Simulation summary

We ran PBEsol on GeSiO4 in P-421m and found that its volume is 8.7 Å³ per atom.
We ran r2SCAN on In5 N8 Sc1 Y2 in Pm, No. 6 and found that its volume is 13.0 Å³ per atom.